Relaxed structures from a DFT study of Al(dmap)(CH3)2 adsorbed on Al-terminated θ-CuAl2(001) precovered with 3.3 dmap per nm²

They can include metastable forms and reference structures, such as a clean host or a free molecule. Learned potentials proposed many of the starting structures, and made any amorphous part.

A slab (Al81C37Cu30H90N7O7), relaxed in rev-vdW-DF2 with the first 60 atoms held:
252
Lattice="13.5152 0 0 0 13.5152 0 0 0 30" pbc="T T F"
Al 2.275 0.068 6
Al 5.474 0.428 6
Al 13.447 2.275 6
Al 3.131 2.635 6
Al 7.681 2.771 6
Al 10.88 3.131 6
Al 5.338 4.978 6
Al 8.537 5.338 6
Al 13.087 5.474 6
Al 2.771 5.834 6
Al 10.744 7.681 6
Al 0.428 8.041 6
Al 4.978 8.177 6
Al 8.177 8.537 6
Al 2.635 10.384 6
Al 5.834 10.744 6
Al 10.384 10.88 6
Al 0.068 11.24 6
Al 8.041 13.087 6
Al 11.24 13.447 6
Cu 0 0 7.218
Cu 9.461 1.352 7.218
Cu 5.406 2.703 7.218
Cu 1.352 4.055 7.218
Cu 10.812 5.406 7.218
Cu 6.758 6.758 7.218
Cu 2.703 8.109 7.218
Cu 12.164 9.461 7.218
Cu 8.109 10.812 7.218
Cu 4.055 12.164 7.218
Al 3.987 0.924 8.435
Al 7.186 1.284 8.435
Al 11.736 1.419 8.435
Al 1.419 1.779 8.435
Al 9.393 3.627 8.435
Al 12.591 3.987 8.435
Al 3.627 4.122 8.435
Al 6.826 4.482 8.435
Al 1.284 6.33 8.435
Al 4.482 6.69 8.435
Al 9.033 6.826 8.435
Al 12.232 7.186 8.435
Al 6.69 9.033 8.435
Al 9.889 9.393 8.435
Al 0.924 9.529 8.435
Al 4.122 9.889 8.435
Al 12.096 11.736 8.435
Al 1.779 12.096 8.435
Al 6.33 12.232 8.435
Al 9.529 12.591 8.435
Cu 0 0 9.653
Cu 9.461 1.352 9.653
Cu 5.406 2.703 9.653
Cu 1.352 4.055 9.653
Cu 10.812 5.406 9.653
Cu 6.758 6.758 9.653
Cu 2.703 8.109 9.653
Cu 12.164 9.461 9.653
Cu 8.109 10.812 9.653
Cu 4.055 12.164 9.653
Al 2.304 0.153 10.729
Al 5.586 0.401 10.687
Al 2.828 5.821 10.7
Al 10.661 7.728 10.712
Al 0.419 7.946 10.741
Al 10.395 10.919 10.736
Al 11.219 13.418 10.731
Al 13.438 2.257 10.805
Al 3.117 2.649 10.843
Al 10.82 3.113 10.832
Al 5.344 5.004 10.76
Al 8.494 5.285 10.802
Al 4.989 8.151 10.817
Al 8.112 8.603 10.842
Al 2.661 10.355 10.84
Al 5.855 10.715 10.773
Al 0.09 11.235 10.838
Al 7.644 2.757 10.878
Al 13.095 5.434 10.853
Al 8.101 13.109 10.863
Cu 0.016 0.004 12.145
Cu 5.373 2.738 12.098
Cu 10.752 5.366 12.149
Cu 12.233 9.449 12.118
Cu 8.182 10.925 12.131
Cu 4.078 12.127 12.095
Cu 9.32 1.383 12.23
Cu 1.327 3.946 12.182
Cu 6.736 6.893 12.203
Cu 2.81 8.053 12.196
Al 4.019 0.907 12.872
Al 3.693 4.421 12.927
Al 9.088 7.006 12.911
Al 12.22 7.147 12.933
Al 11.81 11.818 12.938
Al 1.811 12.112 12.913
Al 11.615 1.308 13.016
Al 12.46 3.787 12.962
Al 6.801 4.565 13.019
Al 1.424 6.238 13.032
Al 0.988 9.462 12.954
Al 9.968 9.455 13.023
Al 4.47 9.795 12.953
Al 6.375 12.458 12.953
Al 9.272 3.657 13.295
Al 7.006 9.224 13.433
Al 7.07 1.509 13.479
Al 1.071 1.798 13.492
Al 9.339 12.728 13.537
Al 4.632 6.844 13.63
O 2.789 1.255 14.218
O 1.36 10.818 14.2
O 13.505 6.595 14.266
O 6.822 1.817 15.205
H 10.323 5.707 15.266
H 8.543 5.855 15.306
H 0.22 8.381 15.297
O 9.195 12.686 15.318
H 13.427 3.921 15.445
O 4.674 7.022 15.424
H 9.361 10.253 15.396
H 12.118 1.766 15.477
C 0.132 7.3 15.526
C 3.101 1.403 15.62
N 0.683 1.96 15.648
H 4.823 4.191 15.624
H 2.273 6.929 15.636
N 7.386 9.558 15.621
H 3.605 10.453 15.619
H 12.901 10.723 15.601
C 1.523 10.967 15.634
H 5.082 0.51 15.676
H 1.652 3.832 15.744
N 9.265 3.93 15.659
H 7.032 7.483 15.686
H 11.528 7.49 15.715
H 8.755 7.975 15.749
H 3.542 2.406 15.767
H 11.321 3.618 15.836
C 9.413 5.382 15.783
H 2.546 9.055 15.822
H 5.76 10.904 15.833
H 1.786 12.027 15.781
H 7.24 12.233 15.768
H 3.726 12.855 15.79
H 12.978 0.256 15.887
H 7.194 4.167 15.87
C 0.686 3.392 16.021
H 5.366 9.169 16.027
C 4.078 0.338 16.09
C 12.929 1.335 16.07
C 7.742 8.208 16.102
C 2.68 10.108 16.101
C 8.498 10.455 16.057
C 8.27 11.989 16.113
H 10.315 2.198 16.245
C 6.107 9.949 16.247
C 7.581 2.12 16.34
C 10.398 3.287 16.328
H 3.315 4.871 16.292
C 1.368 6.839 16.259
C 12.359 7.083 16.32
H 1.501 0.203 16.402
C 1.782 1.263 16.354
H 8.482 1.474 16.365
C 8.001 3.587 16.351
C 4.4 4.787 16.448
H 12.19 5.989 16.416
C 0.184 10.757 16.363
H 6.127 6.029 16.517
C 5.025 6.176 16.502
H 1.264 5.795 16.584
H 11.391 12.005 16.642
H 9.455 5.682 16.851
H 0.163 9.791 16.914
H 12.755 1.517 17.148
H 0.492 3.503 17.104
H 10.793 9.049 17.122
H 8.78 10.111 17.071
H 4.155 0.37 17.19
H 1.514 7.468 17.15
H 7.716 8.172 17.209
H 2.807 10.166 17.195
H 6.234 10.044 17.344
N 13.399 11.876 17.259
H 1.865 1.633 17.392
H 10.435 3.571 17.401
H 8.104 3.944 17.399
H 4.578 4.266 17.402
H 6.391 0.828 17.625
C 6.754 1.862 17.606
H 5.883 2.536 17.631
N 12.355 7.742 17.631
C 11.982 11.964 17.571
C 8.422 12.418 17.579
H 8.441 13.506 17.676
C 4.621 6.895 17.805
H 3.53 7.036 17.775
H 5.077 7.91 17.816
C 11.067 8.352 17.926
H 10.248 7.604 18.038
H 9.363 12.025 17.992
H 11.788 12.887 18.137
H 11.623 11.111 18.188
H 1.766 11.918 18.214
H 7.594 12.022 18.19
H 7.358 2.035 18.512
H 6.91 5.666 18.467
H 0.214 6.409 18.533
C 0.694 11.867 18.462
C 12.74 6.847 18.715
H 2.097 4.133 18.831
H 12.024 6.008 18.842
H 11.132 8.92 18.867
H 10.489 1.151 19.047
N 4.942 6.166 19.034
H 0.53 10.952 19.082
H 0.448 12.748 19.076
C 6.372 6.136 19.301
H 9.502 4.568 19.442
H 2.013 2.493 19.527
O 13.048 3.565 19.519
H 6.798 7.157 19.455
H 12.784 7.417 19.657
C 1.952 3.568 19.762
H 3.139 6.684 19.976
C 10.886 1.304 20.066
H 11.675 0.546 20.207
H 6.572 5.543 20.207
C 4.223 6.724 20.165
Al 11.499 3.163 20.295
H 2.778 3.83 20.441
C 0.598 3.893 20.379
C 10.067 4.529 20.389
H 4.497 7.787 20.369
H 0.587 4.985 20.606
H 10.401 5.558 20.595
H 10.059 1.049 20.752
H 4.441 6.139 21.073
H 9.327 4.261 21.165
H 0.57 2.048 21.482
C 0.402 3.118 21.69
N 12.502 3.263 22.143
H 12.56 5.383 22.086
H 1.095 3.439 22.49
H 12.263 1.216 22.605
C 12.298 4.58 22.785
C 12.133 2.191 23.088
H 11.242 4.692 23.06
H 11.078 2.304 23.373
H 12.926 4.666 23.689
H 12.757 2.239 23.998

A slab (Al81C37Cu30H90N7O7), relaxed in rev-vdW-DF2 with the first 60 atoms held:
252
Lattice="13.5152 0 0 0 13.5152 0 0 0 30" pbc="T T F"
Al 2.275 0.068 6
Al 5.474 0.428 6
Al 13.447 2.275 6
Al 3.131 2.635 6
Al 7.681 2.771 6
Al 10.88 3.131 6
Al 5.338 4.978 6
Al 8.537 5.338 6
Al 13.087 5.474 6
Al 2.771 5.834 6
Al 10.744 7.681 6
Al 0.428 8.041 6
Al 4.978 8.177 6
Al 8.177 8.537 6
Al 2.635 10.384 6
Al 5.834 10.744 6
Al 10.384 10.88 6
Al 0.068 11.24 6
Al 8.041 13.087 6
Al 11.24 13.447 6
Cu 0 0 7.218
Cu 9.461 1.352 7.218
Cu 5.406 2.703 7.218
Cu 1.352 4.055 7.218
Cu 10.812 5.406 7.218
Cu 6.758 6.758 7.218
Cu 2.703 8.109 7.218
Cu 12.164 9.461 7.218
Cu 8.109 10.812 7.218
Cu 4.055 12.164 7.218
Al 3.987 0.924 8.435
Al 7.186 1.284 8.435
Al 11.736 1.419 8.435
Al 1.419 1.779 8.435
Al 9.393 3.627 8.435
Al 12.591 3.987 8.435
Al 3.627 4.122 8.435
Al 6.826 4.482 8.435
Al 1.284 6.33 8.435
Al 4.482 6.69 8.435
Al 9.033 6.826 8.435
Al 12.232 7.186 8.435
Al 6.69 9.033 8.435
Al 9.889 9.393 8.435
Al 0.924 9.529 8.435
Al 4.122 9.889 8.435
Al 12.096 11.736 8.435
Al 1.779 12.096 8.435
Al 6.33 12.232 8.435
Al 9.529 12.591 8.435
Cu 0 0 9.653
Cu 9.461 1.352 9.653
Cu 5.406 2.703 9.653
Cu 1.352 4.055 9.653
Cu 10.812 5.406 9.653
Cu 6.758 6.758 9.653
Cu 2.703 8.109 9.653
Cu 12.164 9.461 9.653
Cu 8.109 10.812 9.653
Cu 4.055 12.164 9.653
Al 2.303 0.152 10.73
Al 5.587 0.401 10.687
Al 2.829 5.821 10.699
Al 10.661 7.728 10.712
Al 0.419 7.945 10.74
Al 10.395 10.918 10.736
Al 11.219 13.416 10.73
Al 13.438 2.257 10.805
Al 3.117 2.648 10.843
Al 10.82 3.112 10.832
Al 5.345 5.004 10.76
Al 8.495 5.284 10.801
Al 4.99 8.15 10.818
Al 8.112 8.602 10.842
Al 2.661 10.355 10.84
Al 5.854 10.714 10.772
Al 0.089 11.235 10.839
Al 7.645 2.756 10.877
Al 13.094 5.433 10.853
Al 8.101 13.108 10.863
Cu 0.015 0.002 12.145
Cu 5.374 2.738 12.097
Cu 10.752 5.364 12.148
Cu 12.232 9.448 12.118
Cu 8.181 10.922 12.132
Cu 4.077 12.127 12.095
Cu 9.319 1.381 12.23
Cu 1.327 3.946 12.181
Cu 6.737 6.891 12.202
Cu 2.809 8.052 12.195
Al 4.021 0.907 12.872
Al 3.693 4.421 12.925
Al 9.089 7.002 12.912
Al 12.218 7.147 12.933
Al 11.807 11.818 12.939
Al 1.81 12.111 12.916
Al 11.614 1.308 13.013
Al 12.461 3.787 12.963
Al 6.804 4.564 13.018
Al 1.423 6.238 13.03
Al 0.988 9.461 12.952
Al 9.967 9.452 13.022
Al 4.469 9.795 12.953
Al 6.374 12.456 12.953
Al 9.273 3.654 13.295
Al 7.005 9.22 13.433
Al 7.067 1.507 13.479
Al 1.073 1.796 13.49
Al 9.336 12.726 13.539
Al 4.632 6.843 13.626
O 2.791 1.257 14.217
O 1.359 10.815 14.2
O 13.505 6.595 14.264
O 6.816 1.814 15.205
H 10.335 5.691 15.271
H 8.556 5.851 15.313
H 0.224 8.378 15.299
O 9.188 12.683 15.32
H 13.426 3.912 15.445
O 4.676 7.019 15.42
H 9.358 10.251 15.392
H 12.117 1.757 15.472
C 0.133 7.298 15.525
C 3.1 1.395 15.621
N 0.681 1.951 15.644
H 4.822 4.183 15.61
H 2.273 6.921 15.636
N 7.385 9.549 15.621
H 3.602 10.441 15.622
H 12.898 10.701 15.599
C 1.52 10.957 15.636
H 5.08 0.5 15.677
H 1.651 3.821 15.745
N 9.266 3.92 15.659
H 7.039 7.473 15.686
H 11.529 7.492 15.715
H 8.759 7.971 15.748
H 3.541 2.396 15.776
H 11.32 3.6 15.844
C 9.424 5.37 15.788
H 2.541 9.043 15.82
H 5.757 10.892 15.839
H 1.784 12.015 15.788
H 7.232 12.223 15.762
H 3.724 12.845 15.779
H 12.976 0.246 15.88
H 7.196 4.165 15.864
C 0.684 3.381 16.02
H 5.367 9.155 16.029
C 4.075 0.326 16.087
C 12.928 1.325 16.064
C 7.746 8.2 16.101
C 2.676 10.095 16.102
C 8.495 10.45 16.055
C 8.261 11.983 16.111
H 10.308 2.178 16.233
C 1.779 1.25 16.349
C 7.573 2.118 16.341
C 10.394 3.267 16.327
C 7.999 3.584 16.349
H 3.313 4.867 16.269
C 1.367 6.831 16.258
C 12.359 7.08 16.318
C 6.106 9.937 16.25
H 1.498 0.189 16.389
H 8.471 1.469 16.371
C 4.396 4.779 16.432
H 12.188 5.986 16.407
C 0.18 10.745 16.363
H 6.125 6.017 16.509
C 5.024 6.167 16.494
H 1.26 5.785 16.578
H 11.38 11.986 16.629
H 9.468 5.667 16.857
H 0.163 9.783 16.921
H 12.753 1.506 17.142
H 0.491 3.49 17.103
H 10.799 9.045 17.13
H 8.782 10.107 17.069
H 4.149 0.351 17.187
H 1.513 7.455 17.152
H 7.721 8.164 17.209
H 2.8 10.151 17.196
N 13.388 11.87 17.249
H 6.235 10.03 17.347
H 1.857 1.613 17.39
H 10.427 3.539 17.403
H 8.101 3.943 17.396
H 4.565 4.256 17.386
H 6.377 0.834 17.629
C 6.742 1.867 17.606
H 5.873 2.543 17.627
N 12.356 7.731 17.633
C 11.971 11.956 17.559
C 8.405 12.412 17.578
H 8.416 13.5 17.677
C 4.62 6.88 17.8
H 3.531 7.034 17.765
H 5.088 7.889 17.822
C 11.07 8.344 17.93
H 10.248 7.599 18.039
H 9.348 12.024 17.994
H 11.772 12.883 18.116
H 11.613 11.106 18.183
H 1.754 11.922 18.205
H 7.578 12.009 18.187
H 7.345 2.043 18.513
H 6.886 5.606 18.461
H 0.209 6.387 18.528
C 0.682 11.873 18.454
C 12.735 6.824 18.709
H 2.153 4.027 18.778
H 12.018 5.984 18.825
H 11.137 8.908 18.875
N 4.925 6.138 19.025
H 0.518 10.963 19.082
H 0.435 12.759 19.059
H 10.534 1.058 19.172
C 6.354 6.08 19.297
H 2.051 2.414 19.535
O 13.099 3.524 19.512
H 9.504 4.42 19.453
H 6.797 7.093 19.457
C 2.007 3.497 19.729
H 12.774 7.384 19.658
H 3.127 6.678 19.963
C 10.985 1.242 20.163
H 6.54 5.479 20.199
C 4.21 6.699 20.157
H 11.797 0.505 20.278
Al 11.565 3.121 20.316
C 0.664 3.865 20.348
H 2.844 3.773 20.391
C 10.1 4.452 20.38
H 4.501 7.756 20.37
H 0.673 4.965 20.534
H 10.408 5.501 20.518
H 10.203 0.988 20.9
H 4.415 6.105 21.062
H 9.393 4.208 21.195
H 0.637 2.063 21.521
C 0.475 3.141 21.688
H 12.634 5.423 21.98
N 12.58 3.309 22.146
H 1.176 3.489 22.47
H 12.345 1.288 22.711
C 12.382 4.658 22.723
H 11.329 4.783 23.005
C 12.218 2.286 23.146
H 11.165 2.413 23.433
H 13.021 4.79 23.613
H 12.849 2.378 24.048

A slab (Al81C37Cu30H90N7O7), relaxed in rev-vdW-DF2 with the first 60 atoms held:
252
Lattice="13.5152 0 0 0 13.5152 0 0 0 30" pbc="T T F"
Al 2.275 0.068 6
Al 5.474 0.428 6
Al 13.447 2.275 6
Al 3.131 2.635 6
Al 7.681 2.771 6
Al 10.88 3.131 6
Al 5.338 4.978 6
Al 8.537 5.338 6
Al 13.087 5.474 6
Al 2.771 5.834 6
Al 10.744 7.681 6
Al 0.428 8.041 6
Al 4.978 8.177 6
Al 8.177 8.537 6
Al 2.635 10.384 6
Al 5.834 10.744 6
Al 10.384 10.88 6
Al 0.068 11.24 6
Al 8.041 13.087 6
Al 11.24 13.447 6
Cu 0 0 7.218
Cu 9.461 1.352 7.218
Cu 5.406 2.703 7.218
Cu 1.352 4.055 7.218
Cu 10.812 5.406 7.218
Cu 6.758 6.758 7.218
Cu 2.703 8.109 7.218
Cu 12.164 9.461 7.218
Cu 8.109 10.812 7.218
Cu 4.055 12.164 7.218
Al 3.987 0.924 8.435
Al 7.186 1.284 8.435
Al 11.736 1.419 8.435
Al 1.419 1.779 8.435
Al 9.393 3.627 8.435
Al 12.591 3.987 8.435
Al 3.627 4.122 8.435
Al 6.826 4.482 8.435
Al 1.284 6.33 8.435
Al 4.482 6.69 8.435
Al 9.033 6.826 8.435
Al 12.232 7.186 8.435
Al 6.69 9.033 8.435
Al 9.889 9.393 8.435
Al 0.924 9.529 8.435
Al 4.122 9.889 8.435
Al 12.096 11.736 8.435
Al 1.779 12.096 8.435
Al 6.33 12.232 8.435
Al 9.529 12.591 8.435
Cu 0 0 9.653
Cu 9.461 1.352 9.653
Cu 5.406 2.703 9.653
Cu 1.352 4.055 9.653
Cu 10.812 5.406 9.653
Cu 6.758 6.758 9.653
Cu 2.703 8.109 9.653
Cu 12.164 9.461 9.653
Cu 8.109 10.812 9.653
Cu 4.055 12.164 9.653
Al 3.111 2.598 10.713
Al 7.738 2.863 10.674
Al 13.126 5.533 10.701
Al 2.568 10.399 10.685
Al 11.257 13.392 10.748
Al 2.276 0.069 10.846
Al 5.548 0.436 10.767
Al 13.47 2.242 10.835
Al 10.871 3.136 10.828
Al 5.315 5.04 10.819
Al 8.563 5.386 10.785
Al 2.744 5.822 10.8
Al 8.23 8.542 10.783
Al 5.788 10.675 10.778
Al 10.396 10.847 10.796
Al 0.029 11.21 10.826
Al 8.064 13.106 10.849
Al 10.773 7.688 10.869
Al 0.467 8.06 10.884
Al 4.915 8.111 10.932
Cu 9.511 1.371 12.132
Cu 5.484 2.796 12.051
Cu 1.356 3.962 12.098
Cu 4.086 12.19 12.12
Cu 10.725 5.369 12.158
Cu 6.746 6.79 12.16
Cu 2.708 7.925 12.226
Cu 8.108 10.836 12.195
Cu 0.043 13.451 12.17
Cu 12.236 9.402 12.262
Al 3.947 1.076 12.855
Al 12.587 3.979 12.942
Al 3.654 4.203 12.883
Al 7.234 4.459 12.947
Al 9.846 12.563 12.918
Al 11.821 1.487 12.961
Al 12.453 6.973 12.951
Al 9.07 7.102 13.008
Al 6.509 9.12 12.957
Al 1.708 11.77 12.952
Al 6.383 12.458 12.975
Al 7.322 1.669 13.082
Al 3.73 9.956 13.111
Al 1.447 1.736 13.357
Al 12.336 11.626 13.427
Al 1.397 6.037 13.453
Al 4.58 6.633 13.454
Al 0.964 9.128 13.531
Al 10.062 9.832 13.458
Al 9.715 3.477 13.682
O 6.748 0.335 14.263
O 5.141 9.595 14.257
H 5.598 4.343 15.004
O 1.464 1.71 15.14
H 7.577 9.826 15.09
H 3.678 13.469 15.087
O 4.741 6.784 15.211
O 0.847 8.571 15.212
H 0.108 0.136 15.331
H 11.867 0.434 15.252
H 2.671 3.88 15.28
H 12.788 4.928 15.346
H 5.614 11.34 15.284
H 0.444 3.544 15.353
O 9.8 3.479 15.446
H 12.366 7.598 15.399
O 9.937 9.67 15.363
H 8.309 12.057 15.372
H 8.228 1.144 15.454
Al 9.705 7.782 15.484
C 5.517 10.257 15.502
C 7.361 0.476 15.596
N 1.314 5.468 15.57
N 12.403 11.929 15.588
H 10.329 12.186 15.673
C 0.193 4.521 15.782
H 3.39 5.429 15.823
H 11.495 6.082 15.803
H 2.709 7.877 15.819
H 0.923 11.488 15.839
C 12.656 13.372 15.755
C 2.549 4.748 15.94
C 11.506 7.171 15.934
C 6.835 9.642 15.885
H 2.248 12.782 15.872
C 3.037 0.025 15.98
H 6.601 6.603 16.026
H 6.698 8.561 16.006
H 10.147 0.948 16.124
C 2.419 1.403 16.143
H 3.249 2.144 16.126
C 5.74 4.661 16.051
H 3.496 10.53 16.144
C 7.818 12.665 16.146
H 6.135 2.162 16.183
H 11.659 2.952 16.19
C 5.598 6.18 16.175
C 1.666 7.958 16.185
H 13.376 10.135 16.176
H 6.753 4.353 16.35
C 13.479 11.214 16.295
C 11.102 11.667 16.257
H 5.42 0.574 16.498
C 6.358 1.147 16.546
C 10.6 3.013 16.522
C 1.13 6.581 16.549
C 10.705 10.219 16.473
H 6.964 12.109 16.549
H 11.602 9.59 16.571
C 4.418 10.09 16.562
H 5.024 4.115 16.679
H 0.057 6.696 16.725
H 4.235 9.012 16.703
H 12.63 0.111 16.83
H 8.399 6.029 16.778
H 7.266 10.06 16.796
H 0.031 4.391 16.866
H 3.642 13.304 16.863
C 10.162 1.631 16.983
H 2.47 4.397 16.983
C 8.686 7.061 17.036
H 11.668 7.356 17.015
H 8.515 12.846 16.975
H 11.156 12.156 17.248
H 1.844 9.806 17.32
H 9.159 1.65 17.428
H 11.008 4.962 17.427
H 3.966 6.764 17.411
H 7.805 7.575 17.436
H 13.48 11.493 17.368
H 0.981 0.66 17.544
C 1.701 1.491 17.505
H 1.11 2.43 17.536
H 1.584 6.25 17.502
C 1.623 8.752 17.494
C 5.042 6.606 17.567
H 10.848 1.23 17.744
C 10.454 4.031 17.671
H 9.388 4.3 17.698
H 7.598 3.144 17.815
H 5.469 7.593 17.836
C 9.913 10.122 17.777
N 4.731 10.801 17.819
H 9.075 10.834 17.789
H 2.842 11.763 17.844
N 6.881 1.177 17.918
H 9.419 6.97 17.859
H 0.619 8.681 17.948
H 9.522 9.113 17.94
H 3.747 3.075 18.211
H 2.353 8.362 18.22
H 12.579 2.586 18.38
H 6.397 9.578 18.362
H 6.113 12.789 18.393
C 7.017 2.502 18.491
H 7.262 5.446 18.55
C 3.568 11.326 18.535
H 10.58 10.369 18.617
N 2.582 1.373 18.667
H 6.047 3.003 18.688
N 5.173 5.674 18.69
C 6.2 0.275 18.835
C 5.516 10.056 18.8
C 3.164 2.651 19.04
N 10.812 3.541 19.003
H 12.843 4.231 19.041
H 5.172 0.618 19.087
C 12.235 3.298 19.142
H 3.055 10.546 19.137
H 3.895 12.119 19.225
H 2.386 3.395 19.334
C 6.497 5.701 19.292
H 3.157 5.871 19.27
H 4.915 9.268 19.303
H 7.575 2.431 19.44
H 1.491 13.309 19.531
H 5.863 10.753 19.582
C 4.165 5.952 19.704
H 6.752 6.705 19.704
H 6.78 0.2 19.77
C 1.901 0.777 19.807
H 3.848 2.519 19.892
H 10.823 5.47 19.944
C 10.35 4.461 20.027
H 9.261 4.592 19.951
H 12.447 2.867 20.133
H 6.544 4.97 20.114
H 1.064 1.406 20.19
H 4.269 6.968 20.152
H 4.248 5.217 20.519
H 2.616 0.633 20.632
H 10.585 4.058 21.024
